With HSE06@PBE, we obtain for an isolated sheet of monoclinic WTeS (C2/m, monoclinic) (2 layers) an E_vac − E_VBM of 4.81 eV. Calculations on an isolated sheet of SnBiSbTe₄ with HSE06@PBE yield an E_vac − E_VBM of 5.26 eV.